Calculated properties

Formula, Space group, Functional, Lowest optical phonon at the zone centre (negative if imaginary) [cm⁻¹]
SnPb2CGe2, I-4m2, r²SCAN, 40.02
TaCuGe, "P63/mmc, no. 194", r²SCAN, 64.49